Task: estimate the r2SCAN result for tetragonal U3Si2C2 (space group I4/mmm).
Answer: density 11.15 g/cm³, energy above competing phases -55 meV/atom, cohesive energy 6.23 eV/atom and states at Fermi level 1.11 per eV per atom

Q: What does r2SCAN+rVV10 give for Na6BiH2Br (space group Fm-3m)?
A: The density is 3.41 g/cm³ and the cohesive energy is 2.20 eV/atom.

Task: estimate the r2SCAN result for orthorhombic LiGdSiS4 (space group I222).
Answer: largest atomic moment 6.98 μB, magnetisation 0.00 T and lead of parallel spins over the best other order -2 meV per magnetic atom

Q: What does r2SCAN+rVV10 give for trigonal RbK3Pt2C4 (space group P3m1)?
A: The density is 4.46 g/cm³, the energy above competing phases is 5 meV/atom and the cohesive energy is 4.80 eV/atom.